| Compound | Space group | Theory | Density [g/cm³] | Energy above competing phases [meV/atom] | Cohesive energy [eV/atom] |
|---|---|---|---|---|---|
| IrPTe | No. 29 | DFT (r2SCAN) | 10.40 | 5 | 4.84 |